Simulation summary

DFT-r2SCAN predicts that BaLaNO (space group R3m) has a direction-averaged hole mass m<sub>h</sub> (harmonic mean) of 1.130 mₑ.
PBEsol+SOC gives Mg<sub>5</sub>NiO<sub>6</sub> (space group C2/m) (remark: doubtful) a direction-averaged hole mass m<sub>h</sub> (harmonic mean) of 1.675 mₑ.
DFT-PBEsol predicts that SrCa5O6 (space group C2/m) has a direction-averaged hole mass m<sub>h</sub> (harmonic mean) of 0.824 mₑ, a VRH shear modulus G of 74.76 GPa, a Hill Young's modulus E<sub>H</sub> of 183.0 GPa, a Poisson's ratio (Hill) of 0.224 and a longitudinal acoustic velocity (polycrystalline average) of 7.468 km/s.
DFT-r2SCAN predicts that Cs<sub>2</sub>AgAuCd<sub>2</sub>Se<sub>4</sub> (space group C2/m) has a direction-averaged hole mass m<sub>h</sub> (harmonic mean) of 0.802 mₑ, an ω<sub>max</sub>(Γ) of the simulation cell of 231.8 cm^-1 and a ΔE<sub>mix</sub> vs. Cmme CsAuCdSe<sub>2</sub> and Cmme CsAgCdSe<sub>2</sub> of -2.719 meV/atom.
r²SCAN+D3(BJ) predicts that InGaSSe (space group Cm) has a direction-averaged hole mass m<sub>h</sub> (harmonic mean) of 0.370 mₑ.
DFT-PBEsol gives RbKZn<sub>2</sub>F<sub>6</sub> (space group Fm-3m) (remark: doubtful) a direction-averaged hole mass m<sub>h</sub> (harmonic mean) of 1.094 mₑ.
DFT (LDA) gives GaAl<sub>4</sub>P<sub>3</sub>As<sub>2</sub> (space group R3m) a direction-averaged hole mass m<sub>h</sub> (harmonic mean) of 0.264 mₑ.
revTPSS predicts that Sr2CuAg3Te4 (space group C222) has a direction-averaged hole mass m<sub>h</sub> (harmonic mean) of 0.456 mₑ.